Computed values

HISS predicts that O vacancy with added Cl near the amorphous ZrO2/amorphous Al2O3 interface (0.1 Å into the amorphous Al2O3 from interface 1) (remark: one site in one model; the glass itself may hold the carrier; the same calculation in HSE06 missed its lab check) has a thermodynamic transition level ε(0/-1) relative to the valence band maximum of amorphous ZrO2 of 5.73 eV.
r2SCAN with HSE06 band edges gives Hf on Al's site in Ga7AlAs8 (space group F-43m) (an ordered alloy) (remark: such peaks were too low in GaN; this method missed its lab check on levels) an emission maximum assuming radiative hole capture by a center of charge 0 of 1.24 eV.
LAK on r2SCAN geometries gives an O atom (bonded to 2 In and 1 Ga; 3.23 Å from the defect) at an O vacancy (charge +2; the missing O was bonded to 2 In and 2 Ga; nearest metals Ga at 2.1 Å, In at 2.3 Å, Ga at 2.4 Å, In at 2.7 Å and Ga at 3.3 Å) in amorphous indium gallium zinc oxide with an atomic ratio of In:Ga:Zn = 2:3:1 (remark: such values missed their lab check; a learned potential made the glass) a NQCC C_Q for ¹⁷O of 3.46 MHz.
HSE06 on r2SCAN geometries gives InSb (F-43m) with Cd replacing 3.12% of the In atoms (4.5×10²⁰ cm⁻³) (periodic array of neutral dopants, at the undoped r2SCAN+rVV10 lattice, no spin-orbit coupling) (remark: not checked against measurements) a no. of itinerant holes per dopant atom of 1 and a calculated E_g (undoped host) of 0.317 eV.
PBEsol on HSE06 geometries gives the Mg_Si–P_Si pair in beta-Si3N4 (charge +1, spin 1, about C1 symmetry, nucleus: Mg with 4 N at 1.91 to 1.98 Å, part of the defect, 1.98 Å from the atom with the most spin) (remark: the isotropic part lacks core polarization) an isotropic HFCC of magnesium-25 of 2.09 MHz and a ²⁵Mg axial hyperfine parameter b (A∥ = a + 2b) of 0.06 MHz.
r2SCAN-D4/SMD//B3LYP-D4 predicts that aqueous H2SO5 oxidation of SiF3-CH2SiH3 at its Si-C bond (cluster model of SiC or SiCO) (3 further explicit waters, etchant at 1 mol/L, its parts already together, multistep oxidation) (remark: this method missed its lab check; in ωB97M-V/SMD it lies below a neighboring minimum, so is no barrier from that side) has a Gibbs free energy difference ΔG at 25 °C of transition state 1 (Si-O formation accompanied by H transfer) with respect to the sum of the isolated reactants of 52.7 kJ mol⁻¹.
r2SCAN + a Boltzmann size-effect model gives Pd2In (space group Pnma) ((011) top surface, current in that plane and perpendicular to [100], single crystal with fully diffuse surfaces) (remark: not checked against measurements; its bulk resistivity comes from a calculation that missed its lab check) a resistivity of a 5 nm wide square wire at 295 K of 30.3 uOhm cm, a resistivity of a 10 nm wide square wire at 295 K of 18.8 uOhm cm and a resistivity of a 20 nm wide square wire at 295 K of 13.0 uOhm cm.
rev-vdW-DF2 predicts that an ordered monolayer of the carboxylic acid C13H10O2 (R-COOH → RCOO* + ½ H2, R = biphenyl-4-yl) on adsorbate-free Ni(111) surface (3.21 molecules per nm², 1 per cell) has an average number of bonds to the surface of 2 per molecule and a mean d(O_mol–Ni_surf) of 1.94 Å.
ωB97X-D3(BJ) gives the transition state for protolytic elimination of HF from RhF6 + CH3C(O)OH to form Rh(CH3C(O)O)F5 in the gas phase (quartet path) a magnitude of the imaginary vibrational frequency of 130 cm^-1, a Hirshfeld charge of the first reactant fragment of -0.33 e and an integrated spin density on the atoms of reactant 1 of 2.00.
harmonic transition-state theory on optB88-vdW//rev-vdW-DF2 predicts that the reaction MoOCl3* → MoOCl2* + Cl* on Mo(110) precovered with 14.3 Zn per nm² (1.12 nm² cell) (remark: the same calculation in rev-vdW-DF2 missed its lab check on clean surfaces' barriers; may be too fast, as any rise to the separated fragments isn't counted) has a log10 of the forward rate coefficient in s⁻¹ at 200 °C of 10.4, a log10 of the forward rate coefficient in s⁻¹ at 300 °C of 10.8, a log10 of the forward rate coefficient in s⁻¹ at 400 °C of 11.1 and a log10 of the fraction of gas-phase collisions with the surface that lead to reaction at 300 °C of 0.0.
r2SCAN predicts that an O atom (bonded to 1 Ga and 2 Zn; 2.72 Å from the defect) at interstitial H (charge +1; as a hydroxyl; nearest metals Zn at 2.5 Å, Ga at 2.5 Å, Zn at 2.5 Å, Zn at 2.6 Å and Ga at 2.8 Å) in a-GaZnO (Ga:Zn = 1:1) (remark: not checked against measurements; a learned potential made the glass; includes a lasting rearrangement of the glass; without the cell's charged background, about 0.2 eV higher per unit of positive charge; with the core hole its sign may differ) has an initial-state O 1s core-level shift (CLS) from the mean O binding energy in the defect-free film of -0.55 eV and an initial-state contribution to the O 1s binding energy shift, referenced to the same atom with no defect present of -0.07 eV.
r2SCAN+rVV10 predicts that the ligand transfer F* + SiI(CH3)3 → I* + SiF(CH3)3, which hands I to the added Al atom (originally bonded to 5 F) on α-AlF3(01-12) with one added AlF3 unit (1.92 nm² cell) (remark: not checked against measurements) has an adsorption energy before reaction (negative if bound) of -1.01 eV, an energy of the adsorbed product state with respect to the separated reactants of -0.69 eV and an overall reaction energy for the lowest-energy surface structure found, separated reactants to separated products of -0.03 eV.
DD-PBE0 on HSE06 geometries predicts that the Ga_Si–Ge_Si pair in alpha-quartz SiO2 (space group P3221) (charge 0, spin 1/2, about C1 symmetry, nucleus: O with 1 Si at 1.62 Å and 1 Ge at 1.71 Å, 2.8 Å from the atom with the most spin) (remark: HSE06, which gave the structure, may spread the hole too far) has an isotropic ¹⁷O HFCC of -0.76 MHz, an A_dip(¹⁷O) (A∥ = A_iso + 2A_dip) of -4.80 MHz, an oxygen-17 quadrupole coupling constant (QCC) of -7.19 MHz and an integrated spin magnetization in the atom's Voronoi volume of 0.022 electrons.
HSE06-D3(BJ)//r2SCAN+rVV10 gives the etch step *Ga + *OH + HCl(g) → *Ga-Cl + H2O(g) (HCl turning OH into H2O; once the site has reacted with 1 HCl) on bare (010) surface of β-Ga2O3 (1.37 nm² cell) (remark: the surface is metastable, as it has a lower form) a bottom of the slab's unoccupied states relative to vacuum at the end of the step, with any evolved gas removed of -4.53 eV.
LAK on r2SCAN geometries predicts that an O atom (bonded to 2 In and 2 Zn; to 3 In and 1 Zn without the defect; 3.51 Å from the defect) at interstitial H (charge -1; as a hydroxyl; nearest metals Zn at 2.5 Å, Zn at 2.6 Å, In at 2.8 Å, Ga at 3.0 Å and In at 3.2 Å) in amorphous indium gallium zinc oxide with an atomic ratio of In:Ga:Zn = 2:1:3 (remark: such values missed their lab check; a learned potential made the glass; it may ionize in a larger cell; metals trap two of the electrons, and in HSE06 such forms are almost never as stable as charge +1; includes a lasting rearrangement of the glass) has a NQCC C_Q for ¹⁷O of -2.11 MHz.
PBEsol ΔSCF on r2SCAN+rVV10 geometries gives a surface O atom (bonded to H and 2 Al, and to Ir of the adsorbate; donating an H bond to O; 0.1 Å above the adsorbate-free surface's top heavy atom; one of 2 alike) beside the adsorbed product of the step O-H* + Ir(acac)3 → O-Ir(acac)2* + Hacac on α-Al2O3 (0001) (hydroxylated, bridging OH: 15.3 nm⁻²) (coverage 0.73 per nm²) (remark: its lab check passed, but had no case like this; the product may have lower forms) an O 1s binding energy (referenced to the vacuum level of the adsorbate-free surface, calibrated to one measured line) of 536.16 eV and an O 1s relative binding energy (substrate line set to zero) of 1.82 eV.